Simulation summary

LaScPt2Zn (I-4m2) (+3% equibiaxial strain in (001)) was studied in HSEsol, where its lowest optical phonon at the zone centre (negative if imaginary) equals 68.76 cm⁻¹.
Ga5AlP4Sb2 (Pmm2) (+0.75% equibiaxial strain in (001)) was studied in MACE-MPA-0 (machine-learned potential), where its lowest optical phonon at the zone centre (negative if imaginary) equals 52.87 cm⁻¹.
Within DFT (PBEsol), FrK2F3 (P-3m1) (+2.4% [0001] uniaxial strain) is found to have a lowest optical phonon at the zone centre (negative if imaginary) of 48.33 cm⁻¹, a mean electronic relative permittivity of 2.295, a long-wavelength refractive index (mean over directions) of 1.515 and a birefringence (extraordinary less ordinary index) of -0.036.
Within DFT (PBEsol), ZnInAlS4 (I-4) (-3% biaxial strain in the (100) plane) is found to have a lowest optical phonon at the zone centre (negative if imaginary) of 89.46 cm⁻¹, a mean electronic relative permittivity of 5.991 and a long-wavelength refractive index (mean over directions) of 2.448.
Zn5AuCu2 (I4/mmm) was studied in MACE-MPA-0 (machine-learned potential), where its lowest optical phonon at the zone centre (negative if imaginary) equals 66.89 cm⁻¹.
Within DFT (r2SCAN), In5GaP5As (P3m1) (-2% biaxial strain in the (11-20) plane) is found to have a lowest optical phonon at the zone centre (negative if imaginary) of 32.57 cm⁻¹.
Within PET-OMat-S (machine-learned potential), LaPdP (I41md) is found to have a lowest optical phonon at the zone centre (negative if imaginary) of 73.19 cm⁻¹.
Within N12, CdSnPAs (I212121) (-1% equibiaxial strain in (100)) is found to have a lowest optical phonon at the zone centre (negative if imaginary) of 51.42 cm⁻¹.
Within HSE12, NbRh3 (Pm-3m) (+1.5% biaxial strain in the (110) plane) is found to have a lowest optical phonon at the zone centre (negative if imaginary) of 128.4 cm⁻¹.
ordered PbSnS1.5Se0.5 (R-3m) was studied in PET-OMAD-S (machine-learned potential), where its lowest optical phonon at the zone centre (negative if imaginary) equals 37.38 cm⁻¹.
In3N2P (I-4m2) was studied in hybrid DFT (HSE06), where its lowest optical phonon at the zone centre (negative if imaginary) equals 77.33 cm⁻¹.
Within DFT (PBEsol), CdN6 (C2) is found to have a lowest optical phonon at the zone centre (negative if imaginary) of 50.50 cm⁻¹, a mean electronic relative permittivity of 3.469 and a long-wavelength refractive index (mean over directions) of 1.863.